Simulation summary

BaCa3BiTe2Br [Immm]; GGA-PBEsol; formation energy per atom: -1.51 eV atom⁻¹
Cd2PbZnSTe3 [Amm2], on the lattice of Cd2HgZnSTe3; PET-OMat-S (machine-learned potential) (remark: without LO-TO splitting); ω_max(Γ): 234 1/cm
orthorhombic ordered KCl0.2I0.8 [Immm, orthorhombic]; r²SCAN; volume: 41.9 Å³/atom
Ag4Cu [Immm]; HSE; volume: 16.7 Å³/atom
LiScPb2O6 [R3], +1.6% uniaxial strain along [11-20]; HSE; calculated direct gap Eg,dir: 2.248 eV
Cu2ScGaS4 [I-4]; GGA-PBEsol; formation energy per atom: -0.89 eV atom⁻¹
CaFe3ZnAl [P2/m]; r²SCAN; total magnetic moment per atom: 1.26 μ_B/atom
Ge2Sc [Fmmm]; HSE; volume: 18.6 Å³/atom
monoclinic HfTa2Nb2 [C2/m, monoclinic]; PET-OMAD-S (machine-learned potential); formation energy per atom: 0.05 eV atom⁻¹
orthorhombic ordered Hf0.5Ti0.5GaSb [Imma, orthorhombic]; PET-OMat-S (machine-learned potential); volume: 20.6 Å³/atom
tetragonal Sr3CdIn2 [P4/mmm, tetragonal]; GGA-PBEsol; volume: 31.9 Å³/atom
tetragonal W3Si4 [I4/mmm, tetragonal]; rVV10; volume: 14.2 Å³/atom